Calculated properties

formula, symmetry, theory, result
Hf5Ru4Zn, P4/mmm, DFT (r2SCAN), minimum Hf–Ru interatomic distance 2.79 Å; minimum Hf–Zn interatomic distance 2.84 Å
Hg3Tl4O2, C2/m, r2SCAN+rVV10, calculated E_gap 0.0 eV
La8CoNi2Rh, P2/m, DFT (r2SCAN), minimum La–Co interatomic distance 2.70 Å; minimum La–Ni interatomic distance 2.75 Å; minimum La–Rh interatomic distance 2.83 Å
VPd12Sb3, P4/mmm, DFT (r2SCAN), ΔEf -0.3 eV/atom